Calculated properties

We ran r²SCAN on HSE06 geometries on Be on Al's site next to Mg on Al's site in wurtzite AlN [P63mc] (charge 0, spin 1, about C1 symmetry, nucleus: Al with 4 N at 1.87 to 1.90 Å, 1.89 Å from the atom with the most spin) (remark: the isotropic part lacks core polarization) and found that its ²⁷Al isotropic hyperfine coupling constant is -13.7 MHz and its axial part b of the aluminum-27 hyperfine interaction (A∥ = A_iso + 2b) is 0.42 MHz.
We ran r²SCAN on HSE06 geometries on a Ni_i center in α-Al2O3 (charge +1, spin 1/2, about Ci symmetry, nucleus: Al with 6 O at 1.84 to 1.97 Å, 3.67 Å from the atom with the most spin, mean of 2 alike) (remark: the isotropic part lacks core polarization) and found that its ²⁷Al isotropic hyperfine coupling constant is 3.68 MHz and its axial part b of the aluminum-27 hyperfine interaction (A∥ = A_iso + 2b) is 0.63 MHz.